Compound & Space group & System & Theory & Remark & Result \\
\hline
H/GaN(0001), with the reaction site excluded from the H coverage & - & reaction NH3(g) + CH3* → NH2* + CH4(g) (exchange with a surface group; the molecule's H atom bonds to the surface group's C atom, and the rest of the molecule stays on the surface) at a surface B atom next to Ga, H on three top atoms in four, a neighbouring Ga bears H, 1.05 nm² cell & transition-state theory on ωB97M-V//r2SCAN+rVV10 & not checked against measurements & log10(rate/s⁻¹) per free site from the gas at 1 Torr, 700 °C 1.7; log10(rate/s⁻¹) per free site from the gas at 1 Torr, 900 °C 1.9; log10(rate/s⁻¹) per free site from the gas at 1 Torr, 1100 °C 2.1; log10 of the rate coefficient in s⁻¹ for crossing the barrier out of the adsorbed state at 700 °C 2.8; log10 of the rate coefficient in s⁻¹ for crossing the barrier out of the adsorbed state at 900 °C 4.5; log10 of the rate coefficient in s⁻¹ for crossing the barrier out of the adsorbed state at 1100 °C 5.8 \\
amorphous InGaZnO4 (cooled at 270 K/ps) & - & O atom (bonded to 1 In, 2 Ga and 1 Zn; 2.96 Å from the defect) at interstitial H (charge -1; as H on metal; nearest metals Zn at 1.7 Å, In at 2.0 Å, Zn at 2.1 Å, Ga at 2.7 Å and Ga at 3.4 Å) & HSE06 on r2SCAN geometries & such values missed their lab check; a learned potential made the glass; usually not the lowest form at this charge & ¹⁷O quadrupolar coupling constant C_Q -3.44 MHz \\
Si(001)/SiO$_{2}$ interface structure & - & interface 1 & HSE06 & one small model of the interface; this method missed its lab check & VBM difference, Si minus amorphous SiO$_{2}$ 3.60 eV; conduction band offset, E$_{C}$(a-SiO$_{2}$) − E$_{C}$(Si) 2.75 eV \\
a 4-atom In cluster on α-cristobalite SiO2(101) with 4.9 single silanols per nm² & - & lowest flat-lying form & r2SCAN+rVV10 & the flat form isn't level & shortest In-In bond length in the cluster 2.93 Å; shortest distance to a surface O atom 2.83 Å; net atomic charge summed over the cluster, Bader method 0.25 e; net Hirshfeld spin moment of the cluster 0.0 Bohr magnetons; adhesion energy relative to the free cluster frozen in its supported geometry (positive = bound) 0.93 eV \\
H$_{2}$O* + O* → 2 OH* on the Al-terminated RuAl(100) surface & - & - & optB88-vdW//rev-vdW-DF2 & not checked against measurements & energy change of the surface reaction, each species adsorbed on its own -1.05 eV \\
uptake of Cl⁻ and H⁺ by [GeCl$_{3}$(OH)$_{3}$]²⁻ in water to form [GeCl$_{4}$(OH)$_{2}$]²⁻ with loss of H$_{2}$O & - & - & LC-ωPBE-D3(BJ)/SMD//B3LYP-D4 with no outer waters and a literature proton hydration energy & not checked against measurements, and ωB97M-V/SMD's mean absolute error on binding constants is 8.1 log units & log_10 K (25 °C) 8.6 \\
osmium monosilicide (OsSi) & Pm$\bar{3}$m, No. 221 & osmium monovacancy & PBEsol + defect scattering theory & not checked against measurements; may not be converged with the cell's size; spin-orbit coupling would change it & dilute-limit defect resistivity per at.% 4.21 μΩ cm per at.% \\
gaseous Ru(CO)(CNMe) & - & name: carbonyl(methyl isocyanide)ruthenium & PBE0-D3(BJ)//ωB97X-D3(BJ) & not checked against measurements; lacks the spin-orbit correction & VDE of the anion 1.55 eV \\
amorphous oxide with a metal composition of In:Ga:Zn = 2:2:1 & - & O atom (neighbours Ga at 1.87 Å (which has 4 O), Zn at 1.97 Å (4 O), Zn at 2.07 Å (5 O), In at 2.36 Å (6 O)), defect-free, quenched sample 7 & r2SCAN ΔSCF & not checked against measurements; a learned potential made the glass & O 1s BE shift vs. mean O BE of the defect-free film 0.26 eV \\
the gas-phase ion-pair formation e⁻ + Nb(OH)4 → Nb(OH)3⁺ + OH⁻ + e⁻ & - & - & PBE0-D3(BJ)//ωB97X-D3(BJ) & not checked against measurements & thermodynamic threshold energy at 0 K 9.12 eV \\
amorphous HfO$_{2}$ surface bearing 6.7 OH groups per nm² & - & reaction O-H* + HfCp(NMe2)3 → O-Hf(C5H5)(NMe2)2* + HNMe2 (HfCp(NMe2)3 = (cyclopentadienyl)tris(dimethylamido)hafnium) at a full inhibitor layer of butyltrihydroxysilane (bound by Si(nBu)(OH)3 + OH* → SiC4H11O3* + H2O; 4.2 per nm²), 1.19 nm² cell & rev-vdW-DF2//r2SCAN+rVV10 & not checked against measurements; from a constrained structure, not a true saddle; one patch of a glass that a learned potential made; the reference layer relaxed to a lower form & transition-state energy relative to the separated reactants 6.62 eV; activation energy from the adsorbed state 7.28 eV; shift of the transition-state energy by the inhibitor, inhibited less uninhibited surface, each at its best site 8.03 eV \\
gas-phase reaction Ru(Me-amd)2(CO)2 → Ru(Me-amd)2(CO) + CO & - & Me-amd: N,N'-dimethylacetamidinate & ωB97M(2)//PBE0-D3(BJ) & the same calculation in ωB97M-V missed its lab check & ΔH$_{rxn}$ at 298 K 181.4 kJ/mol \\
SiH$_{3}$OCH$_{3}$* → SiH$_{2}$OCH$_{3}$* + H* on the Si-terminated TaSi$_{2}$(10$\bar{1}$2) surface & - & - & harmonic transition-state theory on rev-vdW-DF2 & this method missed its lab check on barriers & log10 k$_{fwd}$ (s⁻¹) at 200 °C 11.6; log10 k$_{fwd}$ (s⁻¹) at 300 °C 11.7; log10 k$_{fwd}$ (s⁻¹) at 400 °C 11.8; log10 of the reaction probability per incident gas molecule at 300 °C 0.0 \\
gas-phase reaction Ga(iPr-amd)3 → Ga(iPr-amd)2 + iPr-amd & - & iPr-amd: N,N'-diisopropylacetamidinato & a collision-limit estimate on PBE0-D3(BJ) & not checked against measurements & upper limit of log10 k∞ (k∞ in s⁻¹) at 200 °C -15.3; upper limit of log10 k∞ (k∞ in s⁻¹) at 300 °C -8.7; upper limit of log10 k∞ (k∞ in s⁻¹) at 400 °C -4.1 \\
near-interface regular Ga–O bond, a-HfO$_{2}$ on a-InGaZnO$_{4}$ & - & 1.4 Å into the amorphous InGaZnO4 from interface 2, total charge 0, reaction: among the atoms of Ga-O + H2, a step that breaks Ga-O and H-H and forms Ga-O, In-H, Zn-O and O-H & r²SCAN & one path at one site in one model; a more direct path may be much lower; not checked against measurements & energy of the transition state with respect to the neutral site plus free H$_{2}$ 2.33 eV \\
ceria (ceric oxide) & Fm$\bar{3}$m, No. 225 & germanium substituting for cerium & DD-RSH-CAM & this charge state isn't settled & shortest Ge–O separation, defect charge +4 1.83 Å; Ge displacement from the ideal lattice site, charge state +4 0.77 Å; shortest Ge–O separation, defect charge +3 1.77 Å; Ge displacement from the ideal lattice site, charge state +3 0.82 Å; shortest Ge–O separation, defect charge +2 1.78 Å; Ge displacement from the ideal lattice site, charge state +2 0.65 Å \\